DD-PBE0 on HSE06 geometries gives a nearest-neighbor Ge_Al–V_Al pair in wurtzite aluminum nitride (P6_3mc) (charge 0, spin 1, about C1 symmetry, nucleus: Al with 4 N at 1.87 to 1.92 Å, 4.59 Å from the atom with the most spin) a ²⁷Al quadrupolar coupling constant of 6.08 MHz and a ∫(ρ↑ − ρ↓) dV over the atom's Voronoi cell of -0.004 electrons.